DFT results

Crystal  Symmetry  Method  Result
PaCr₂Na₃S₆  C2/m, No. 12  r2SCAN  nearest neighbours (Cr–S) 2.55 Å; nearest neighbours (Pa–S) 2.67 Å; nearest neighbours (Na–S) 2.79 Å
Pt₂Mn₂O₇  Fd3̄m, No. 227  r2SCAN+U  reflectance (450 nm) 19 %; reflectance (550 nm) 16 %; reflectance (633 nm) 20 %; reflectance (650 nm) 20 %
Ni₂Y₂SiC  Immm, No. 71  r2SCAN  volume 17 Å³ per atom
NiVB  Cmcm, No. 63  r2SCAN  interband ε2 (3 eV) 19; interband ε2 (5 eV) 8.8
Ba6IrN  C2/m  r2SCAN+rVV10  elastic constant (C11) 36.1 GPa; elastic constant (C12) 7.0 GPa; elastic constant (C13) 14.9 GPa; elastic constant (C22) 18.0 GPa; elastic constant (C23) 5.4 GPa; elastic constant (C33) 36.3 GPa
Sr3CrNb2O9  P-3m1  r2SCAN+U  shear modulus 102 GPa; Young's modulus 257 GPa; Poisson ratio 0.26; density 5.68 g/cm³; hydrostatic bulk modulus 181 GPa; universal anisotropy index 0.16
GaRuCa  P4/nmm, No. 129  r2SCAN  energy of formation -0.4 eV per atom
Ti₄CNS₂  P3̄m1, No. 164  r2SCAN  field gradient Vzz (C) 0.38 ×10²¹ V/m²; field gradient's asymmetry (C) 0.00; field gradient Vzz (N) -0.10 ×10²¹ V/m²; field gradient's asymmetry (N) 0.00; quadrupole coupling size (N) 0.051 MHz; highest NQR line (N) 0.038 MHz
HfCuIn  P63mc  r2SCAN  field gradient Vzz (Hf) -19.2 ×10²¹ V/m²; field gradient's asymmetry (Hf) 0.00; quadrupole coupling size (Hf) 1567 MHz; highest NQR line (Hf) 336 MHz; field gradient Vzz (Cu) -0.13 ×10²¹ V/m²; field gradient's asymmetry (Cu) 0.00
InCmSe₂  R3̄m, No. 166  r2SCAN+rVV10  hole mass (in the ab plane) 0.52 m_e; hole mass (along c) 0.18 m_e
Mg14CuAl  P-6m2  r2SCAN  volume 21 Å³ per atom
VPbKO₅  C2/c, No. 15  r2SCAN  electron density of states mass 1.1 m_e; effective density of conduction states at 300 K 3e+19 per cm³; distance to the next conduction band 2.16 eV; hole mass 4.2 m_e; hole density of states mass 6.8 m_e; effective density of valence states at 300 K 4.4e+20 per cm³